First-principles data

LDA predicts that InB₄P₅ (space group #160) has a volume of 13.6 Å³ per atom.
PBEsol predicts that BaSrB2S5 (space group P1) has a volume of 25.9 Å³ per atom.